CuCrO4 [C2/c] by r2SCAN+U+rVV10 => enthalpy of formation -1.34 eV atom⁻¹
TiGeSe [P4/nmm] by r2SCAN+rVV10 => enthalpy of formation -0.90 eV atom⁻¹
CuNO3 [R-3c] by r2SCAN+U+rVV10 => enthalpy of formation -0.41 eV atom⁻¹
PtGe2 [Cmce] by DFT (r2SCAN) => enthalpy of formation -0.24 eV atom⁻¹
RhIr(CN)4 [I4/m] by r2SCAN+rVV10 => enthalpy of formation 0.32 eV atom⁻¹
Na8WO6 [R-3] by DFT (r2SCAN) => enthalpy of formation -1.70 eV atom⁻¹
Rb2TlBO3 [P213] by DFT (r2SCAN) => enthalpy of formation -1.84 eV atom⁻¹
NaFeO3 [Imma] by r2SCAN+U => enthalpy of formation -1.23 eV atom⁻¹
LaHfN2 [R-3m] by DFT (r2SCAN) => enthalpy of formation -1.78 eV atom⁻¹
Zr3Pd4P3 [Pnma] by DFT (r2SCAN) => enthalpy of formation -1.11 eV atom⁻¹
Mo4N3 [Imm2] by r2SCAN+rVV10 => enthalpy of formation -0.54 eV atom⁻¹
In2AlP3 [Cc] by hybrid DFT (HSE06) => enthalpy of formation -0.47 eV atom⁻¹
ordered CdTe0.5S0.5 [I-42d] by DFT (r2SCAN) => enthalpy of formation -0.67 eV atom⁻¹
Sr2Th2FeIr5 [C2/m] by DFT (r2SCAN) => enthalpy of formation -0.54 eV atom⁻¹
ErCoSi [P4/nmm] by DFT (r2SCAN) => enthalpy of formation -0.74 eV atom⁻¹
GdAg7Mn7InF48 [P1] by r2SCAN+U => enthalpy of formation -2.26 eV atom⁻¹